Task: estimate the DFT (r2SCAN) result for SrCuF5 [C2/c].
Answer: mass density 3.83 g/cm3

Task: estimate the r2SCAN+U result for Sr2CoPtO6 [P-1].
Answer: mass density 7.19 g/cm3

Task: estimate the DFT (r2SCAN) result for Cu3O6Pd [P2/m] (remark: elastically unstable).
Answer: mass density 6.48 g/cm3

Task: estimate the DFT (r2SCAN) result for Gd5Rh3 [P6_3/mcm].
Answer: mass density 9.54 g/cm3

Q: What does r2SCAN+rVV10 give for SiTe [Cm] (remark: elastically unstable)?
A: The mass density is 4.21 g/cm3.

Task: estimate the DFT (r2SCAN) result for Pd4TiZn5 [P4/mmm] (remark: elastically unstable).
Answer: mass density 9.33 g/cm3

Q: What does DFT (r2SCAN) give for CuNb13O33 [C2/m]?
A: The mass density is 4.47 g/cm3.

Q: What does DFT (r2SCAN) give for TaZnZr2 [P4/mmm] (remark: elastically unstable)?
A: The mass density is 9.14 g/cm3.

Task: estimate the r2SCAN+U result for Fe3Sb4O6F6 [R3m].
Answer: mass density 5.04 g/cm3

Q: What does r2SCAN+rVV10 give for BaIr [R-3m]?
A: The mass density is 7.70 g/cm3.

Q: What does DFT (r2SCAN) give for M-Nb2O5?
A: The mass density is 4.44 g/cm3.
When it is measured, the density is 4.4 g/cm³ (M, X-ray density).

Task: estimate the DFT (r2SCAN) result for Ru4SbZr3 [R-3m].
Answer: mass density 9.71 g/cm3

Task: estimate the DFT (r2SCAN) result for Fe2HfSc [Fm-3m].
Answer: mass density 8.72 g/cm3

Q: What does r2SCAN+rVV10 give for Rb4PbP2Se8 [Ibam]?
A: The mass density is 4.48 g/cm3.
Experiment gives Rb4PbP2Se8 (orthorhombic) a density of 4.39 g/cm³ (X-ray).

Q: What does DFT (r2SCAN) give for AgO7Y4 [C2/m]?
A: The mass density is 5.88 g/cm3.

Q: What does DFT (r2SCAN) give for Ag7Al2 [P-3m1]?
A: The mass density is 8.90 g/cm3.

Task: estimate the DFT (r2SCAN) result for GaIn5S6 [P2_1/m].
Answer: mass density 4.61 g/cm3

Q: What does DFT (r2SCAN) give for ordered Ta1.5Nb1.5Pd [C2/m]?
A: The mass density is 12.4 g/cm3.

Q: What does DFT (r2SCAN) give for BGa2Pt6 [Fm-3m] (remark: elastically unstable)?
A: The mass density is 16.7 g/cm3.

Q: What does DFT (r2SCAN) give for Ba2Au3In4Ga [P-4m2]?
A: The mass density is 8.79 g/cm3.

Q: What does r2SCAN+U give for CoO6SbSr2 [P2_1/c]?
A: The mass density is 6.06 g/cm3.

Q: What does DFT (r2SCAN) give for CuGa2Ir2 [P4/mbm] (remark: elastically unstable)?
A: The mass density is 13.4 g/cm3.

Task: estimate the DFT (r2SCAN) result for Ag3AsSe3 [R3c].
Answer: mass density 6.29 g/cm3

Task: estimate the DFT (r2SCAN) result for C4MnN6 [P4_2/mnm].
Answer: mass density 1.70 g/cm3